DFT results

When Ta₇Nb (100) in I4/mmm, #139 (9.3 Å film) is calculated with vdW-DF2 (remark: doubtful: it includes the strain energy of another functional's geometry), the surface formation energy is 2.0 J m⁻².
When YCo₂Si₂ in I4/mmm, #139 is calculated with HISS, the electronic DOS in a window of about ±0.4 eV centered on the Fermi energy is 0.200 states/eV per atom.
We ran DFT (PBEsol) on Y₆CoBr₁₀ (001) in P1̄, #2 (8.4 Å film) and found that its net spin moment is 0.0 Bohr magnetons per atom.
We ran WC on the (0001) surface of Pd2AuSn4 in R-3m (9.2 Å film) and found that its calculated Eg is 0.0 eV.
We ran HISS on V₃Mo₄ in R3̄, #148 and found that its electronic DOS in a window of about ±0.4 eV centered on the Fermi energy is 0.614 states/eV per atom.
When oxygen-site hydrogen (HO) in La₃SnO₂ in I4/mmm, #139 (1 in 10) is calculated with HSE06 hybrid DFT, the substitution energy E_sub is 5.3 eV.
When NaAlSe₂ (010) in C2/c, #15 (8.8 Å film) is calculated with r2SCAN meta-GGA, the electron affinity is 2.7 eV.
We ran DFT (PBEsol) on ZrIrCuAl in F4̄3m, #216 (remark: without LO-TO splitting) and found that its highest phonon wavenumber at q = 0 (without LO–TO splitting) is 267 1/cm.
We ran DFT (PBEsol) on Sc2CoSiGe in C2/m and found that its Debye temperature (elastic) is 514.5 K.
When the (100) surface of YFeGe in I4/mmm (4.0 Å film) is calculated with HSE06 hybrid DFT, the net spin moment is 0.8 Bohr magnetons per atom.
We ran r2SCAN meta-GGA on Pb3S2Te in C2/c and found that its lattice parameter along the a axis is 7.516 Å, its b-axis length is 13.22 Å and its lattice parameter c is 7.581 Å.
When Ni₂PdCd₄ in I4/mmm, #139 is calculated with SOGGA, the electronic DOS in a window of about ±0.4 eV centered on the Fermi energy is 0.431 states/eV per atom.
We ran HSE06 hybrid DFT on substitutional lead (PbSn) in diamond cubic elemental tin (1 in 32) and found that its electronic DOS in a window of about ±0.4 eV centered on the Fermi energy is 0.043 states/eV per atom.
We ran MS-B86bl on MgCd₃O₄ in Pmmm, #47 and found that its electronic DOS in a window of about ±0.4 eV centered on the Fermi energy is 0.117 states/eV per atom.
When dizirconium silicide in I4/mcm, #140 is calculated with DFT-LDA, the electronic DOS in a window of about ±0.4 eV centered on the Fermi energy is 0.599 states/eV per atom.
When MgMnZn₆ in Amm2, #38 is calculated with BEEF-vdW, the net spin moment is 0.3 Bohr magnetons per atom.
We ran HSE06 hybrid DFT on nickel-site zinc (ZnNi) in Ba₃CaNi in R3̄m, #166 (1 in 7) and found that its electronic DOS in a window of about ±0.4 eV centered on the Fermi energy is 0.751 states/eV per atom.
When Mg₂Cd₂S₃Se in P4/mmm, #123 is calculated with DFT (PBEsol), the electronic DOS in a window of about ±0.4 eV centered on the Fermi energy is 0.086 states/eV per atom, the G_Hill is 42.43 GPa, the aggregate Young's modulus Y (VRH) is 107.9 GPa, the elastic constant C11 is 142.1 GPa, the elastic constant C12 is 46.50 GPa and the elastic constant C13 is 47.16 GPa.
When the (100) surface of NiHfAs2 in P4/nmm (9.5 Å film) is calculated with HSE06 hybrid DFT, the E_vac − EF is 4.5 eV.
When a neutral tungsten-on-cobalt antisite defect (WCo) (next to 4 Al, 4 Co and 4 W) in TiWCo₃Al₃ in P4̄m2, #115 (32-atom cell) is calculated with DFT (PBEsol) (remark: doubtful), the electronic DOS in a window of about ±0.4 eV centered on the Fermi energy is 0.906 states/eV per atom, the degree of spin polarisation around EF is -2.58 %, the total spin magnetic moment of the cell is 1.083 Bohr magnetons and the largest local magnetic moment (spin contribution) is 1.115 Bohr magnetons.
We ran r2SCAN meta-GGA on niobium-site cobalt (CoNb) in A15 Nb₃Si (1 in 24) and found that its substitution energy E_sub is 0.3 eV.
When Li substituting for Ag in AgCu6 in I4/mmm (1 in 5) is calculated with DFT (PBEsol), the substitution energy E_sub is -0.8 eV.
We ran HSE06 hybrid DFT on selenium-site arsenic (AsSe) in Mg₂CdZnSe₄ in I4̄2m, #121 (1 in 16) (remark: doubtful) and found that its calculated largest energy gap near the Fermi level is 1.622 eV, its total spin magnetic moment of the cell is 1 Bohr magnetons and its largest local magnetic moment (spin contribution) is 0.356 Bohr magnetons.
When RuCu₂Al₆ (101̄1) in P3̄m1, #164 (9.9 Å film) is calculated with vdW-DF3-opt2 (remark: doubtful: it includes the strain energy of another functional's geometry), the surface formation energy is 1.7 J m⁻².
When selenium-site bismuth (BiSe) in NbSn₄S₈Se₂ in P3̄m1, #164 (1 in 6) is calculated with r²SCAN+rVV10 (remark: doubtful: the cells may differ in a second way, such as a distortion that only some of them made, so their differences needn't come from the stated change), the substitution energy E_sub is 1.5 eV.
We ran HSE06 hybrid DFT on RbBeI₃ (001) in C2/m, #12 (6.0 Å film) and found that its surface formation energy is 0.0 J m⁻².
When AlBiS₂ (112̄0) in R3̄m, #166 (5.2 Å film) is calculated with r²SCAN+SOC, the calculated Eg is 0.3 eV.
We ran HSE06+D3(BJ) on sulfur-site tellurium (TeS) in InSbS in C2/m, #12 (1 in 12) and found that its calculated largest energy gap near the Fermi level is 1.503 eV and its calculated HOMO-LUMO energy gap ΔEHL is 1.503 eV.
When Br substituting for O (site 2 of 4) in SiO2 in Cc (1 in 24) is calculated with r²SCAN+D3(BJ)-ATM, the substitution energy E_sub is 6.1 eV.
When niobium-site tin (SnNb) in KNaLaNbO₅ in P4/nmm, #129 (1 in 4) is calculated with r2SCAN meta-GGA, the lattice parameter along the a axis is 5.794 Å, the lattice parameter c is 8.369 Å, the average nearest-neighbor distance at the 5-coordinate dopant site is 2.019 Å and the ΔV_atom/V_atom is 1.119 %.
When Ba3Cu4P4 in P-3m1 is calculated with HSE06 hybrid DFT, the electronic DOS in a window of about ±0.4 eV centered on the Fermi energy is 0.328 states/eV per atom.
We ran r2SCAN meta-GGA on Sc₂Pd₃Al in P3̄m1, #164 and found that its electronic DOS in a window of about ±0.4 eV centered on the Fermi energy is 0.524 states/eV per atom.